Calculated properties

Task: estimate the r2SCAN+rVV10 result for RhPt5 (P4/mmm).
Answer: N(E) within ~0.2 eV of EF 1.748 states/eV per atom

Task: estimate the r²SCAN result for MgZnO2 (I41/amd).
Answer: calculated density 5.309 g cm⁻³, average nearest-neighbour interatomic distance 2.096 angstrom, cell length a 4.228 angstrom, c 8.517 angstrom and mean bond length between the Mg site and its 6 nearest neighbours 2.106 angstrom

Task: estimate the DFT-LDA result for In₄Ga₂N₅As (P3m1) (remark: doubtful: it includes the strain energy of another functional's geometry).
Answer: enthalpy of formation -0.17 eV/atom

Q: What does HSE give for MgCd2Te3 (Cm) (Cm order)?
A: The enthalpy of formation is -0.73 eV/atom.

Task: estimate the GGA-PBEsol result for SnSiGeO₆ (P1) (+0.8% biaxial strain in the (010) plane) (remark: doubtful).
Answer: hole eff. mass (directional harmonic avg.) 4.262 m0

Q: What does PET-OMAD-S+D3(BJ) (machine-learned potential) give for Ba₄SbTe₂Br (I4/mmm)?
A: The elastic modulus C44 is 8.03 GPa, the Poisson's ratio (Voigt–Reuss–Hill average) is 0.283, the isotropic aggregate VP is 3.169 km/s, the polycrystalline transverse sound velocity is 1.743 km/s and the θD from elastic constants is 169.9 K.

Q: What does r2SCAN+D3(BJ) give for In₂Ga₂SSe₃ (Pm) (-3.6% biaxial strain in the (001) plane) (remark: doubtful)?
A: The conduction-band effective mass is 0.27 m0.

Q: What does r²SCAN give for RbEuSe₂ (R3̄m)?
A: The N(E) within ~0.2 eV of EF is 0.624 states/eV per atom, the average band velocity magnitude at EF is 1.602 10⁵ m/s, the spin polarization near EF is 98.20 % and the maximum local spin moment is 6.185 μB.